- Na2Li4Cr2O7 (space group #5): PBE+U a 10.33 Å, lattice parameter b 5.931 Å, cell length c 5.203 Å, β (conventional cell) 111.6 deg